Computed values

Q: What does optB88-vdW//rev-vdW-DF2 give for the Al<sub>3</sub>Ta(110) surface reaction Al(CH<sub>3</sub>)<sub>2</sub>Cl* → Al(CH<sub>3</sub>)<sub>2</sub>* + Cl* (Al-terminated slab, 17.2 at./nm² of preadsorbed Al) (supercell area of 1.4 nm²) (remark: the same calculation in rev-vdW-DF2 missed its lab check on clean surfaces' barriers; the clean surface was searched harder than the layer; the clean surface's value is doubtful)?
A: The transition-state energy relative to that on the clean surface, both referenced to the gas phase is 0.10 eV.

Task: estimate the ωB97M-V/SMD//B3LYP-D4 with no outer waters result for [Mg(C<sub>6</sub>H<sub>5</sub>O<sub>2</sub>)(H<sub>2</sub>O)<sub>4</sub>]⁺ in aqueous solution (octahedral, singlet, ligand bound by 1 phenolic O and 1 phenolic OH, protonated at coordinated phenolic O; ligand, in any protonation state: catecholate).
Answer: Wiberg bond order from magnesium to the ligand's phenolic O 0.12, Wiberg bond order from Mg to the ligand's phenolic OH 0.08 and magnesium–water Wiberg bond order (WBO) 0.09

Q: What does optB88-vdW//rev-vdW-DF2 give for the SiH<sub>2</sub>CH<sub>3</sub>–H bond-breaking step SiH<sub>3</sub>CH<sub>3</sub>* → SiH<sub>2</sub>CH<sub>3</sub>* + H* on Si-terminated NiSi<sub>2</sub>(111) with 5.2 CH<sub>2</sub>CHCH<sub>2</sub> nm⁻² preadsorbed (supercell area of 1.15 nm²) (remark: the same calculation in rev-vdW-DF2 missed its lab check on clean surfaces' barriers; the layer has a lower arrangement that the search missed; the surface itself rearranges; the search may have missed a lower arrangement of the layer)?
A: The apparent activation energy relative to the gas-phase reactant is 1.17 eV and the transition-state energy relative to that on the clean surface, both referenced to the gas phase is 0.71 eV.

Q: What does RPBE give for Ti diffusion along the Σ9 (221)[1-10] symmetric tilt grain boundary in fcc Rh (remark: the same calculation in r2SCAN missed its lab check)?
A: The activation energy for diffusion along [1-10] (including any defect formation energy) is 2.05 eV, the activation energy for diffusion along [11-4] (including any defect formation energy) is 2.37 eV, the change in diffusion activation energy from bulk to boundary (direction of lowest activation energy) is -1.41 eV and the Q<sub>gb</sub> − Q<sub>v</sub> + E<sub>seg</sub> (minimum over directions, E<sub>seg</sub> < 0 for segregation) is -1.57 eV.

Task: estimate the r²SCAN result for amorphous Si<sub>2</sub>N<sub>2</sub>O with one added W atom (q = 0, average of the lowest-energy sites of the cells) (remark: a learned potential made the glass; the guest binds to a flaw of the glass in some cells).
Answer: total spin moment of the cell 2 Bohr magnetons

Task: estimate the PBEsol on HSE06 geometries result for the (Ca<sub>Zr</sub> + Cl<sub>O</sub>) complex in monoclinic ZrO<sub>2</sub> (charge 0, spin 1/2, on the O site with 3 Zr at a mean 2.09 Å, about C1 symmetry, nucleus: Cl with 3 O at 2.43 to 2.68 Å, 3 Zr at 2.48 to 2.87 Å and 1 Ca at 2.59 Å, part of the defect, 2.43 Å from the atom with the most spin) (remark: this charge is never the stable one).
Answer: ³⁵Cl quadrupole coupling constant 14.5 MHz and net spin within the atom's Voronoi cell 0.171 electrons

Q: What does TASK on r²SCAN+rVV10 geometries give for a shorted capacitor of polar (Pca21) Hf0.5Zr0.5O2 (001) on Ti-ended TiN(111) and under RuAl(110) (8 cation planes thick, ordered alloy, rock-salt TiN and CsCl-type RuAl strained to fit the film, abrupt single-domain model, polarization counted from cubic fluorite, polarized toward the top interface) (remark: the same calculation in HSE06 missed its lab check)?
A: The φ<sub>Bn</sub> at the interface where P points from the electrode into the film is 1.28 eV, the electron Schottky barrier height with polarization pointing toward the interface is 2.20 eV, the hole Schottky barrier height with polarization pointing away from the interface is 4.08 eV and the hole injection barrier at the electrode to which the polarization points is 3.17 eV.

Task: estimate the r²SCAN+rVV10 result for a gain peak (mostly the O-H stretch of OH bonded to Al and In) in the infrared difference spectrum (after less before, reacting groups only, field normal to the surface, 20 cm-1 line width) of the step O-H* + AlMe3 → O-AlMe2* + CH4 on amorphous InGaZnO<sub>4</sub> with 6.9 OH/nm² (1.2 nm² surface cell) (remark: such values missed their lab check in r2SCAN+rVV10; one small patch, and a learned potential made the glass; the product may have lower forms).
Answer: ω<sub>harm</sub> 3839 cm⁻¹

Q: What does r²SCAN give for GaSb (F-43m) with 6.25% of the Ga atoms replaced by Mg (1.1×10²¹ cm⁻³) (periodic doping, neutral charge state, lattice vectors held at pristine r2SCAN+rVV10 values, SOC off) (remark: not checked against measurements)?
A: The valence band maximum relative to the Fermi level is 0.355 eV and the E<sub>C</sub> − E<sub>F</sub> is 0.934 eV.

Task: estimate the r²SCAN+rVV10 result for Re_2 on the (101) face of α-cristobalite SiO<sub>2</sub>, single silanol number 4.9 OH/nm² (minimum-energy piled-up or vertical arrangement).
Answer: shortest Re-Re distance in the cluster 2.07 angstrom, shortest bond length to surface O 2.14 angstrom, net Bader charge of the cluster 0.12 e, Hirshfeld-partitioned net spin moment on the supported cluster 1.9 Bohr magnetons and energy to detach the cluster from the support with its shape held frozen (positive if bound) 1.28 eV

Q: What does r²SCAN give for vacancy-mediated migration of Li in TiC (space group Fm-3m, No. 225) (Ti-site substitutional–vacancy pair, vacancy also on the Ti site)?
A: The Bader atomic charge of lithium in the transition-state configuration is 0.81 e, the transition-state lithium magnetic moment is 0 Bohr magnetons, the saddle-point relaxation volume is 6.8 Å³ and the closest Li-C contact in the saddle-point configuration is 1.86 angstrom.

Task: estimate the HSE06 on r²SCAN+rVV10 geometries result for Lu-doped wurtzite GaN with Lu on 33.3% of cation sites ((0001) thin film, -3% epitaxial strain, one Ga<sub>32</sub>Lu<sub>16</sub>N<sub>48</sub> SQS supercell, lowest unconstrained path found for ferroelectric switching of 48 f.u.).
Answer: calculated band gap (at the transition state) 3.16 eV

Task: estimate the HISS result for the (F<sub>O</sub> + V<sub>O</sub>) complex in alpha-Al<sub>2</sub>O<sub>3</sub> (space group R-3c, No. 167) (total magnetic moment 0 μB for q = +1 and 1 μB for q = 0, metastable configuration at q = +1).
Answer: mass-weighted displacement ΔQ between charge states +1 and 0 2.92 amu^½ Å and largest atom displacement on changing charge state, +1/0 0.42 angstrom

Task: estimate the transition-state theory on rev-vdW-DF2//r²SCAN+rVV10 result for the etch step Cl2(g) → Cl (on a further Ge) + Cl (on the site's own Ge and its neighbour Ge), with the surface's Ge-Ge and Ge-Ge (the named bond) parted (the first reaction of Cl2 near the Ge-Ge chain bond of (*Ge)(*GeH)2GeCl) on H-terminated Ge(110) (one H per surface Ge atom) (cell area 1.36 nm²) (remark: r2SCAN+rVV10 missed its lab check on barriers; another bond may react more easily).
Answer: log10 of the reaction rate per free site in s⁻¹ from the gas phase at 1 Torr and 25 °C -0.6, log10 of the reaction rate per free site in s⁻¹ from the gas phase at 1 Torr and 250 °C 0.9, log10 of the reaction rate per free site in s⁻¹ from the gas phase at 1 Torr and 600 °C 1.8, log₁₀[k(25 °C)/s⁻¹] for reaction from the adsorbed complex 4.8, log₁₀[k(250 °C)/s⁻¹] for reaction from the adsorbed complex 8.1 and log₁₀[k(600 °C)/s⁻¹] for reaction from the adsorbed complex 9.8

Q: What does LAK ΔSCF on r²SCAN geometries give for an O atom (bonded to 3 Hf at 2.03 to 2.29 Å; 3.3 Å from the defect's centre; 4.4 Å into the amorphous HfO2 from the electrode's outer plane) at interstitial O (1.8 Å into the amorphous HfO2 from the electrode's outer plane) in a stack of amorphous HfO2 between Ti3AlC(001) electrodes (remark: atoms' shifts narrowly missed their lab check; one small model of the interface; the stack's own moments are left out; the oxide's binding energies are probably too high)?
A: The O 1s XPS peak position in binding energy (E<sub>F</sub> = 0, calibrated to one measured peak) is 531.68 eV.

Q: What does rev-vdW-DF2 give for the reaction Hf(NH3)I2* → Hf(NH2)I2* + H* on Hf/N-terminated HfN(100) (remark: this method puts whole depositions too far uphill)?
A: The reaction energy E<sub>rxn</sub>, non-interacting separate adsorbates is -1.22 eV.